DD-r²SCAN gives the Lu–F complex (LuHf–FO) in monoclinic hafnium dioxide (space group P2_1/c, monoclinic) (at the O site with 3 Hf neighbors (average distance 2.08 Å), spin moment 1 μB in the +1 charge state and 0 μB in the 0 charge state) (remark: such values missed their lab check) a vertical emission energy for radiative capture of an electron by the defect in charge state +1 of 4.47 eV.
rev-vdW-DF2 gives NH3/Mo(110) with 1.7 acac nm⁻² preadsorbed (1.75 nm² cell, acac: acetylacetonate) (remark: the search may have missed a lower arrangement of the layer) a Bader charge on the adsorbate (net) of 0.07 e, a work-function difference between the surface with and without the adsorbate of -0.28 eV and a highest harmonic wavenumber of the adsorbate of 3433 cm-1.
r²SCAN+rVV10 on rescaled rev-vdW-DF2 geometries gives atomic B on the Ni-terminated δ-Ni2Si(100) surface (axes b < a < c, 1.9 B atoms/nm², most stable site) (remark: the same calculation in rev-vdW-DF2 missed its lab check on pure metals; the clean slab may be magnetic) a B adsorbate formation energy relative to BH3(g) less 3/2 H2(g) (negative means exothermic) of -0.54 eV.
ωB97M-V//ωB97X-D3(BJ) predicts that the reactant complex of the gas-phase oxidative addition Ir(MeCp) + Cl2 → Ir(MeCp)Cl2 (multiplicity = 3) (remark: not checked against measurements; strong spin-orbit coupling is left out) has a H − H(separated reactants) at 298 K of -11.8 kJ mol⁻¹.
r²SCAN-D4/SMD//B3LYP-D4 predicts that Ge-H bond cleavage in Ge(GeH3)(SiH3)2-H (SiGe cluster model) by aqueous HF2⁻ (3 more waters included explicitly, 1 mol dm⁻³ etchant, proceeds directly with no adduct) (remark: this method missed its lab check; ωB97M-V's barriers for Ge and SiGe are far above those from measured etch rates) has a Gibbs free energy of activation ΔG‡ at 25 °C for the greatest climb from the reactants or any previously reached minimum of 125.1 kJ mol⁻¹ and a common logarithm of the transition-state theory (TST) rate per bond per second in 1 molar etchant at 25 °C of -9.1.
DFT-HSE06 predicts that substitutional Tc on the Al site (TcAl) in aluminum nitride (M_tot = 5 μ_B at q = -1, M_tot = 4 μ_B at q = -2) (remark: such energies were too low in their lab check) has a vertical photoionization energy for electron emission from charge state -2 of 1.29 eV and a vertical photoluminescence energy for hole capture at charge -2 of 4.30 eV.
B2GP-PLYP-D3(BJ)//ωB97X-D3(BJ) gives the gas-phase ion-pair formation e⁻ + NbCl5(OMe2) → NbCl5⁻ + Me2O⁺ + e⁻ (remark: not checked against measurements) a minimum energy thermochemically required for the reaction at 0 K of 7.58 eV.
transition-state theory with Eckart tunneling on r²SCAN-D4//ωB97X-D3(BJ) gives the protolytic elimination of HCl from Sn(CH3O)2Cl2 + CH3OH to form Sn(CH3O)3Cl in the gas phase (remark: the same calculation in ωB97M-V missed its lab check on rates) a log₁₀ of the second-order rate constant (cm³ molecule⁻¹ s⁻¹) in the infinite-pressure limit at 100 °C of -18.9, a log₁₀ of the second-order rate constant (cm³ molecule⁻¹ s⁻¹) in the infinite-pressure limit at 200 °C of -17.9, a log₁₀ of the second-order rate constant (cm³ molecule⁻¹ s⁻¹) in the infinite-pressure limit at 300 °C of -17.3 and a log₁₀ of the second-order rate constant (cm³ molecule⁻¹ s⁻¹) in the infinite-pressure limit at 400 °C of -16.8.
HSE06 ΔSCF on r²SCAN+rVV10 geometries predicts that a Sn atom (in C6H18N3Sn; bonded to 3 N, and to O of the surface) of the adsorbed product of the step O-H* + Sn(NMe2)4 → O-Sn(NMe2)3* + HNMe2 on amorphous SiO2 with 4.1 OH per nm² (coverage 0.69 per nm²) (remark: not checked against measurements; one small patch, and a learned potential made the glass; the surface is metastable, as it has a lower form; the product may have lower forms) has a Sn 3d5/2 core-level shift vs. Sn bonded to 4 N in gas-phase tetrakis(dimethylamido)tin of 1.17 eV.
r²SCAN with half a core hole gives an O atom (neighbours Ga at 1.88 Å (which has 4 O), Zn at 2.01 Å (4 O), Zn at 2.04 Å (4 O), Zn at 2.07 Å (4 O); 3.14 Å from the defect) at an O vacancy (charge +2; the missing O was bonded to 2 Ga and 1 Zn; nearest metals Ga at 3.0 Å, Zn at 3.0 Å, Ga at 3.0 Å, Ga at 3.0 Å and Ga at 3.7 Å) in amorphous Ga-Zn oxide (Ga:Zn = 1:1) (1 eV broadening, energy scale calibrated to ZnO's measured peak) (remark: not checked against measurements; a learned potential made the glass; includes a lasting rearrangement of the glass) an O K-edge peak absorption cross section (single peak) of 1.37 Mb.
r²SCAN on HSE06 geometries predicts that the Mg–Ca complex (MgAl–CaAl) in alpha-aluminium oxide (charge -1, spin 1/2, about C1 symmetry, nucleus: Al with 6 O at 1.82 to 1.98 Å, 1.92 Å from the atom with the most spin) has a ²⁷Al CQ of 3.75 MHz and a ∫(ρ↑ − ρ↓) dV over the atom's Voronoi cell of -0.007 electrons.
DFT-r2SCAN predicts that the Ti_Rh-N_i pair in cubic metallic rhodium (space group Fm-3m, cubic) (108-site cell, d_pair = 4.26 Å, 1 host neighbor in common, CN(N–Rh) = 6) (remark: not checked against measurements; the interaction reaches far, so further shells and periodic images may matter) has an E_bind (> 0 attractive, < 0 repulsive) of 0.090 eV.
r²SCAN with HSE06 band edges gives substitutional Sr on the Y site (SrY) in cubic yttrium(III) oxide (8a site, 6-fold coordinated by O, average neighbour distance 2.28 Å, at the chemical potentials giving the lowest formation energy, μ_Sr = -4.89 eV and μ_Y = -8.04 eV referenced to the elements) (remark: not checked against measurements) an E_form at the VBM (q = +1) of 1.34 eV.
harmonic transition-state theory on rev-vdW-DF2 predicts that the reaction SiH3Cl* → SiH2Cl* + H* on Si-terminated NiSi2(111) precovered with 15.6 Ni per nm² (1.15 nm² cell) (remark: this method missed its lab check on clean surfaces' barriers) has a log10 of the rate constant of the forward reaction in s⁻¹ at 200 °C of 11.8, a log10 of the rate constant of the forward reaction in s⁻¹ at 300 °C of 12.1, a log10 of the rate constant of the forward reaction in s⁻¹ at 400 °C of 12.2, a log10 of the backward rate constant in site⁻¹ s⁻¹ at 300 °C and unit coverages of 11.7 and a log10 of the reaction probability per incident gas molecule at 300 °C of 0.0.
transition-state theory on r²SCAN+rVV10 gives the reaction La-O + NH3 → La-NH2 + H-O of one molecule with one La-O bond in amorphous La2Hf2O7 (at one 2.43 Å bond picked for a low transition state, with the attacked La bonded to 5 O, and the leaving O to 1 Hf and 2 La at angles of 118° and 129° to the bond) (remark: not checked against measurements; a learned potential made the glass; other bonds change too; the attacked bond doesn't fully break; no tunnelling or back reaction) a log10(A/s⁻¹) at 25 °C (ZPE term included in A) of 15.1, a log10(A/s⁻¹) at 400 °C (ZPE term included in A) of 13.9 and a log10(A/s⁻¹) at 900 °C (ZPE term included in A) of 13.6.
HSE06 ΔSCF gives an O atom (bonded to 3 Hf at 2.02 to 2.29 Å; 2.1 Å from the defect's centre; 5.6 Å into the amorphous HfO2 from the other interface) at an O vacancy (charge +2; 5.8 Å into the amorphous HfO2 from the interface) in a stack of amorphous HfO2 on amorphous InGa3Zn2O8 (remark: atoms' shifts narrowly missed their lab check; one small model of the interface) a XPS binding-energy shift of O 1s from the same atom's defect-free value of 0.60 eV.
DFT-r2SCAN gives the Si–N complex (SiHf–NO) in tetragonal hafnium orthosilicate (space group I4_1/amd, tetragonal) (net charge +3 e) (remark: such values missed their lab check) an O 1s binding energy shift relative to defect-free bulk in the initial-state approximation (single atom 2.9 Å from the defect centre) of 1.99 eV, an O 1s binding energy shift relative to defect-free bulk in the initial-state approximation (single atom 3.3 Å from the defect centre) of 0.84 eV, an initial-state EB(defective) − EB(pristine) for O 1s, averaged over 2 atoms 3.7 Å from the defect center of 0.56 eV, an O 1s binding energy shift relative to defect-free bulk in the initial-state approximation (single atom 3.8 Å from the defect centre) of 1.33 eV and an O 1s binding energy shift relative to defect-free bulk in the initial-state approximation (single atom 5.4 Å from the defect centre) of 1.68 eV.
DD-r²SCAN predicts that the vacancy–Mg complex (VIn–MgIn) in cubic indium sesquioxide (In sites with 6 O ligands, mean bond length 2.18 Å, and 6 O ligands, mean bond length 2.19 Å, net spin moment 4 μB when the charge is +2 and 3 μB when it is +1) (remark: the same atoms are lower as another defect; the host itself traps this carrier about as well) has a (2+/+) double donor level above the valence band of 1.01 eV and a (2+/+) double donor level below the conduction band of 2.51 eV.
DFT-HSE06 predicts that F occupying the oxygen site in amorphous 1:4:1 In-Ga-Zn oxide (site: O, original first shell: 3 Ga at 1.82/2.03/2.18 Å + 1 In at 2.34 Å) (remark: a learned potential made the glass; not checked against measurements; one site in one model) has a (+/-) transition level below the conduction band of -0.22 eV.
PBEsol on r²SCAN+rVV10 geometries predicts that a shorted capacitor of polar (Pca21) Hf0.5Zr0.5O2 (001) between N-ended TiN(111) electrodes (8 cation planes thick, ordered alloy, rock-salt TiN strained to fit the film, abrupt single-domain model, polarization counted from cubic fluorite, with 1/2 O added and 1/2 H added for each outermost cation at its top interface, polarized toward the top interface) (remark: the same calculation in HSE06 missed its lab check; an electrode reconstructed) has an electron Schottky barrier height with polarization pointing away from the interface of 1.87 eV, an electron SBH at the interface on the head side of the polarization vector of 2.11 eV, a Φp (P pointing away from the interface) of 2.17 eV and a depth of the valence-band maximum below the electrode Fermi level (P toward the interface) of 1.93 eV.
PBE0-D3(BJ)/SMD//B3LYP-D4 predicts that the HCl-assisted H2O2 oxidation of the Si-Si bond of the Si model cluster Si(SiH3)2F-SiH3 in aqueous solution (concerted oxidation pathway, 3 extra explicit waters, 1 mol L⁻¹ pre-associated etchant) (remark: this method missed its lab check) has a ΔG(separated reactants → reactant complex) at 25 °C of 18.9 kJ mol⁻¹, a relative Gibbs energy of the TS referenced to separated reactants (2 Si-O bonds formed, Si-Si bond broken, O-O bond broken, 2 H transferred, 25 °C) of 98.7 kJ mol⁻¹ and a ΔGPC relative to isolated reactants (T = 25 °C) of -478.7 kJ mol⁻¹.
r²SCAN+rVV10 gives a free-standing ZrO2 slab (parent phase: polar orthorhombic Pca21, orientation: (111), cation layers: 6) (polarization along c, 1 OH⁻ added on the face P points toward and 1 H⁺ on the face it points away from, 2 Y replacing Zr with 1 O vacancy per 46 Å² cell, dopants in the first cation layer of the face P points away from) (remark: not checked against measurements; includes a lasting rearrangement of the host; sensitive to the arrangement of H) a vacuum-level offset of the doped film minus that of the undoped film (positively polarized surface relative to negatively polarized surface) of 0.72 eV.
r²SCAN+rVV10 gives a wurtzite Al0.67Sc0.33N(0001) film sandwiched between Ru-terminated RuAl(001) electrodes under short-circuit conditions (8 cation planes thick, ordered alloy with zigzag chains of the rarer cation, CsCl-type RuAl strained to fit the film, abrupt single-domain model, polarized from bottom to top, with one N moved from the film's outermost layer into the electrode at the top interface, one per 83 Å², neutral cell, planes counted from the interface that the polarization points away from) (remark: not checked against measurements; the electrode is strained by up to 5.5%) a layer-resolved out-of-plane cation–anion polar shift (cation layer 7) of 0.44 angstrom and a layer-resolved out-of-plane cation–anion polar shift (cation layer 8) of 0.53 angstrom.
r²SCAN+rVV10 gives the reaction F(g) → F(surface) on F adsorbed on clean Au(111), coverage 13.7 nm⁻² (surface unit cell of 0.87 nm²) (remark: this method missed its lab check; a rebuilt layer, which a real surface needn't reach) an avg. reaction energy, zero to current coverage of -2.64 eV.
LC-ωPBE gives threefold-coordinated Ge atom bonded to two Ge and one O, close to the Al2O3/Ge(001) interface (0.3 Å into the Ge from interface 2, the lower (001) face of Ge against Al2O3, total charge 0, reaction: Ge• + NH3 → Ge-NH2 + H) (remark: one path at one site in one model; the bonds that change differ from those named; the released atom ends up bonded, not free; not checked against measurements) a relative energy of the final state (zero: separated neutral dangling bond and NH3 gas molecule) of 0.72 eV.
rev-vdW-DF2 gives the reaction CNH2* → NH2* + C* on Si-terminated Mo5Si3(110) (remark: not checked against measurements) a ΔEr (each adsorbed species calculated separately) of 0.01 eV.
binary-encounter-Bethe (BEB) theory on G0W0 levels//ωB97X-D3(BJ) predicts that gaseous GaEtCl2 (name: dichloro(ethyl)gallium) (remark: not checked against measurements) has a total electron-impact ionization cross section at 12 eV of 0.198 Å², a total electron-impact ionization cross section at 15 eV of 2.01 Å², a total electron-impact ionization cross section at 20 eV of 5.73 Å², a total electron-impact ionization cross section at 30 eV of 10.7 Å², a total electron-impact ionization cross section at 50 eV of 14.6 Å² and a total electron-impact ionization cross section at 70 eV of 15.3 Å².
HSE06+rVV10 on r²SCAN+rVV10 geometries gives one Cr atom adsorbed on 4% biaxially tensile-strained free-standing pristine monolayer 1H-WSe2 (as-landed position, N_sheet = 81 with PBC) (remark: the spin state depends on the k-mesh) a highest occupied molecular orbital (HOMO) energy with respect to the vacuum on the atom's side of the sheet of -4.17 eV and an absolute LUMO level on the vacuum scale, atom side of -3.88 eV.
binary-encounter-Bethe (BEB) theory on G0W0 levels//ωB97X-D3(BJ) predicts that gaseous GaCl(OEt) (name: chloro(ethoxo)gallium) (remark: this method missed its lab check) has a maximum total electron-impact ionization cross section of 13.9 Å².
DFT-HSE06 predicts that the N–C complex (NGe–CGe) in germanium (at the measured lattice, charge 0, spin 1/2, about C3v symmetry, nucleus: Ge with 4 Ge at 2.44 to 2.50 Å, 3.88 Å from the atom with the most spin, mean of 6 alike) (remark: the isotropic part lacks core polarization) has a smallest-magnitude principal value of the ⁷³Ge hyperfine tensor of -3.10 MHz, a ⁷³Ge A-tensor principal component (second largest in magnitude) of -3.22 MHz and a ⁷³Ge principal hyperfine coupling constant (largest in magnitude) of -4.58 MHz.
r²SCAN ΔSCF on HSE06 geometries predicts that a Si atom (bonded to 1 H at 1.66 Å, 3 Si at 2.32 to 2.33 Å and 1 Ge at 2.57 Å; bonded to the added H; 8.0 Å into the Si0.75Ge0.25 from the other interface) at interstitial H (charge -1; 8.9 Å into the Si0.75Ge0.25 from the interface) in a stack of SiO2 on Si0.75Ge0.25(001) strained to Si (remark: atoms' shifts narrowly missed their lab check; one small model of the interface; the alloy is an ordered stand-in; the frozen core made Si's shifts 12% too large in test molecules) has a XPS binding-energy shift of Si 2p from the same atom's defect-free value of -0.44 eV.
G0W0@ωB97X-D3(BJ)//ωB97X-D3(BJ) gives gaseous IrCl(OH) (name: chloro(hydroxo)iridium) (remark: not checked against measurements) a binding energy of occupied level 19, counted from the highest, with levels of like energy grouped of 30.8 eV and a binding energy of occupied level 20, counted from the highest, with levels of like energy grouped of 31.5 eV.